{"formula": "Al3Sc (scandium trialuminide)", "sg": "Pm-3m, No. 221", "case": "randomly distributed Sc_Al substitutional defects, 12.0 defects per 100 lattice sites, i.e. 16% of the Al sublattice", "xc": "GGA-PBEsol", "typical spacing from one scandium atom to the closest other scandium atom [angstrom]": 2.99, "typical shortest Sc–Al distance for each Sc atom [angstrom]": 2.87, "typical spacing from one aluminum atom to the closest other aluminum atom [angstrom]": 2.88}